DFT results

compound & space group & method & electronic DOS in a window of about ±0.2 eV centered on the Fermi energy [states/eV per atom] \\
\hline
Na2TlAlCl6 & P4/mmm & SCAN & 0.052 \\